Calculations on a neutral Cd vacancy (site 1 of 3) in MgCd3Te4 in Pm (32-atom cell) with r2SCAN (remark: doubtful: the moment doesn't fit the electron count, so bands are partly filled on this k-mesh) yield a net spin moment of the cell of 1.25 μB and a largest spin moment on one atom of 0.173 μB. With SevenNet-l3i5 (machine-learned potential), we obtain for AlCo<sub>2</sub>Cu<sub>2</sub> in No. 139 (remark: doubtful: it relaxed to a cell whose proportions differ from the given one's by over 8%) a formation energy of -0.12 eV per atom.